| Formula | Theory | Remark | Intrinsic activation energy of the surface step, from the adsorbed reactant [eV] |
|---|---|---|---|
| elementary step cyclo[C(CHCH)CH(O)CHCHCHCH]* → cyclo[C(CHC)CH(O)CHCHCHCH]* + H* on the Ru(10-11) surface | rev-vdW-DF2 | this method missed its lab check | 0.45 |